First-principles data

With r2SCAN+rVV10 with HSE06 band edges, we obtain for Fm-3m Au(111) on Pbcn BiVO4(001) (remark: this method failed a lab check: a barrier's change between two metals on one substrate) an n-type SBH of 0.682 eV and a p-type SBH of 2.87 eV. Calculations on Co3 Fe2 Mn1 (space group P4/mmm) with r²SCAN yield an E_f of -0.23 eV atom⁻¹. Calculations on an Al0.1875Ga0.8125N/In0.1875Al0.8125N heterostructure (substrate: GaN(10−10)) with HSE06 + SOC yield a conduction band offset of In0.1875Al0.8125N with respect to Al0.1875Ga0.8125N of 0.0409 eV, a calculated Eg(Al0.1875Ga0.8125N) of 3.50 eV and a calculated Eg(In0.1875Al0.8125N) of 3.59 eV. Calculations on a palladium(100) contact to strontium oxide (100) with r2SCAN+rVV10 with HSE06 band edges (remark: this method failed a lab check: a barrier's change between two metals on one substrate) yield an n-type SBH of 2.45 eV and a p-type SBH of 2.32 eV. With r2SCAN+rVV10 with HSE06 band edges, we obtain for an iron platinum (001) contact to zinc gallium selenide (100) (remark: this method failed a lab check: a barrier's change between two metals on one substrate) an n-type SBH of 1.52 eV and a p-type SBH of 0.913 eV. With r2SCAN+rVV10, we obtain for AlInP2(112) [zincblende (110)] deposited on rubidium calcium fluoride (110) a work of separation W_sep of 1.01 J m-2, a minimum atom–atom distance between film and substrate of 1.75 Å and an interface dipole potential step ΔV of 1.01 eV. Calculations on Nb2AlC(10-10) deposited on calcium chromate (100) with r2SCAN+rVV10 yield a minimum atom–atom distance between film and substrate of 1.78 Å and an interface dipole potential step ΔV of -1.11 eV. Calculations on NaHoS2(10-14) deposited on strontium sulfide (100) with r2SCAN+rVV10 yield a work of separation W_sep of 0.427 J m-2, a minimum atom–atom distance between film and substrate of 2.88 Å and an interface dipole potential step ΔV of 0.269 eV. Calculations on tetragonal barium titanate (100) deposited on cubic boron nitride (100) with r2SCAN+rVV10 yield a minimum atom–atom distance between film and substrate of 1.37 Å. With r2SCAN+rVV10 with HSE06 band edges, we obtain for F-43m ZnTe(100) on P-3m1 CaCd2As2(10-11), fit 3 a valence band offset of ZnTe with respect to CaCd2As2 of -0.325 eV and a conduction band offset of ZnTe with respect to CaCd2As2 of 0.804 eV. With r2SCAN+rVV10, we obtain for indium nitride (11-20) deposited on InGaN2(100) [wurtzite (11-20)] a work of separation W_sep of 3.76 J m-2, a minimum atom–atom distance between film and substrate of 1.95 Å and an interface dipole potential step ΔV of -0.862 eV. With r2SCAN+rVV10, we obtain for molybdenum(100) deposited on LaPd3(100) a work of separation W_sep of 4.03 J m-2, a minimum atom–atom distance between film and substrate of 2.59 Å and a CPD of -0.643 eV. Calculations on copper aluminum ditelluride (103)/hexagonal molybdenum ditelluride (0001), lattice match 2 with r2SCAN+rVV10 with HSE06 band edges yield a valence band offset of CuAlTe2 with respect to MoTe2 of -0.552 eV and a conduction band offset of CuAlTe2 with respect to MoTe2 of 0.350 eV. Calculations on Pd3Sn(100) deposited on barium hydride (100) with r2SCAN+rVV10 yield a minimum atom–atom distance between film and substrate of 1.74 Å and an interface dipole potential step ΔV of 1.63 eV. With r2SCAN+rVV10 with HSE06 band edges, we obtain for P63/mmc Ru(0001) on Fm-3m KBr(100) (remark: this method failed a lab check: a barrier's change between two metals on one substrate) an n-type SBH of 1.81 eV and a p-type SBH of 3.71 eV. Calculations on P4/mbm RbAlF4(100) on P21/m HfS3(001) with r2SCAN+rVV10 with HSE06 band edges yield a valence band offset of RbAlF4 with respect to HfS3 of -3.16 eV and a conduction band offset of RbAlF4 with respect to HfS3 of 4.56 eV. Calculations on IrMg on amorphous HfO2 with r²SCAN (remark: a learned potential made the glass) yield a work function of the separated electrode of 3.42 eV and an unrelaxed Wad of 2.79 J m-2. Calculations on an In0.5Ga0.5P/Al0.5Ga0.5As0.75P0.25 heterostructure (substrate: GaAs(001)) with HSE06 + SOC yield a conduction band offset of Al0.5Ga0.5As0.75P0.25 with respect to In0.5Ga0.5P of 0.0847 eV, a valence band offset of In0.5Ga0.5P with respect to Al0.5Ga0.5As0.75P0.25 of -0.125 eV, a calculated Eg(In0.5Ga0.5P) of 1.94 eV and a calculated Eg(Al0.5Ga0.5As0.75P0.25) of 1.90 eV. With r2SCAN+rVV10, we obtain for cadmium(0001) deposited on cuprous oxide (111) (remark: this method failed a lab check: work of separation) a work of separation W_sep of 1.31 J m-2. Calculations on P4/mmm FePt(100) on P42/nmc HfO2(001), fit 2 with r2SCAN+rVV10 (remark: this method failed a lab check: work of separation) yield a work of separation W_sep of 1.31 J m-2. Calculations on MgSe2(100) deposited on hexagonal cadmium selenide (10-10) with r2SCAN+rVV10 yield a work of separation W_sep of 0.385 J m-2, a minimum atom–atom distance between film and substrate of 2.80 Å and an interface dipole potential step ΔV of -0.128 eV. Calculations on Al1 F1 O1 (space group Pnma) with r²SCAN yield a bulk modulus of 143 GPa. Calculations on GaAs0.375Sb0.625/In0.25Al0.25Ga0.5As0.4375Sb0.5625 on InP(001) with HSE06 + SOC yield a conduction band offset of In0.25Al0.25Ga0.5As0.4375Sb0.5625 with respect to GaAs0.375Sb0.625 of 0.154 eV, a valence band offset of GaAs0.375Sb0.625 with respect to In0.25Al0.25Ga0.5As0.4375Sb0.5625 of 0.0855 eV, a calculated Eg(GaAs0.375Sb0.625) of 0.648 eV and a calculated Eg(In0.25Al0.25Ga0.5As0.4375Sb0.5625) of 0.887 eV. With HSE06 + SOC, we obtain for an indium arsenide/InAs0.5625P0.4375 heterostructure (substrate: GaSb(001)) a conduction band offset of InAs0.5625P0.4375 with respect to InAs of 0.203 eV, a valence band offset of InAs with respect to InAs0.5625P0.4375 of 0.0991 eV, a calculated Eg(InAs) of 0.263 eV and a calculated Eg(InAs0.5625P0.4375) of 0.565 eV.